First-principles data

α-cristobalite SiO2(101) surface with 4.9 single silanol groups per nm², band of the Mo-O stretch of O bonded to Mo and Si (mixed with the Si-O stretch of O bonded to Mo and Si; one mode per cell) at the reacting site before the step O-MoCl4* + N2H4 → O-MoCl3(NHNH2)* + HCl (earlier: MoCl5 binds at O-H and loses Cl as HCl), computational cell 1.6 nm² in area
functional: r2SCAN+rVV10
remark: not checked against measurements
IR band intensity per simulation cell (electric field along the surface normal): 350 km/mol